DFT results

compound & symmetry & case & method & remark & substitution energy [eV] \\
\hline
FeCr$_{2}$S$_{4}$ & I4$_{1}$/amd, no. 141 & Co replacing Cr, 1 in 8 & rev-vdW-DF2 & doubtful: it includes the strain energy of another functional's geometry & 0.76 \\